DFT results

LaCoPdSb2 (space group P4/nmm), (110) surface, 9.0 Å film by r2SCAN => D(E) averaged from about 0.2 eV below to about 0.2 eV above E$_{F}$ 0.631 states/eV per atom
AuNbRh (space group I4mm, No. 107), (110) surface, 4.7 Å thick by r2SCAN => WF 4.72 eV
O$_{9}$ScSr$_{3}$Ti$_{2}$ (space group P$\bar{3}$m1, No. 164), F replacing O (F$_\text{O}$) (next to 2 Ti), substitution level 1/18 by WC => D(E) averaged from about 0.4 eV below to about 0.4 eV above E$_{F}$ 0.295 states/eV per atom
3R-CuO$_{2}$Y, Ag replacing Cu (Ag$_\text{Cu}$), substitution level 1/7 by r2SCAN+rVV10 => ΔE$_{sub}$ 0.50 eV
CrRu$_{3}$ (space group P$\bar{6}$m2, No. 187), (11$\bar{2}$0) surface, 6.7 Å thick by r2SCAN (remark: doubtful) => D(E) averaged from about 0.2 eV below to about 0.2 eV above E$_{F}$ 1.104 states/eV per atom
CdGeK$_{2}$Se$_{4}$ (space group I$\bar{4}$2m, No. 121), (001) surface, 16.9 Å thick by PBEsol => E$_{vac}$ − E$_{CBM}$ 5.34 eV
Ga2O3 (space group Pbcn), (010) surface, 7.5 Å film by HSE06 => average nearest-neighbor distance ⟨d$_{NN}$⟩ 1.893 angstrom, separation of the film's two opposite outermost atomic planes 6.926 angstrom, shortest interatomic distance d$_{min}$ 1.806 angstrom
VHf3TaS10 (space group P3m1), neutral V-on-Hf antisite (site 1 of 3), 45-atom cell by r2SCAN+D3(BJ) => average outward relaxation of the first-neighbor shell around the defect -0.101 angstrom, maximum host-atom displacement 0.117 angstrom